| Crystal | Space group | Case | Theory | Remark | Isotropic part of the ²⁹Si hyperfine tensor [MHz] | A_dip(²⁹Si) (A∥ = A_iso + 2A_dip) [MHz] |
|---|---|---|---|---|---|---|
| 4H-silicon carbide | P6₃mc, hexagonal | Tc_Si defect, 4H polytype, charge 0, spin 1/2, on the quasi-cubic site of Si, about C1 symmetry, nucleus: Si with 4 C at 1.88 to 1.90 Å, 3.04 Å from the atom with the most spin | r2SCAN on HSE06 geometries | the isotropic part lacks core polarization | -21.7 | -1.88 |
| silicon-I | - | Reᵢ defect, charge 0, spin 1/2, about D2 symmetry, nucleus: Si with 4 Si at 2.35 to 2.36 Å, 4.5 Å from the atom with the most spin, mean of 4 alike, the higher in axial coupling's size of 2 such | PBEsol on HSE06 geometries | not a gapped ground state in this method; the isotropic part lacks core polarization | -17.1 | -0.36 |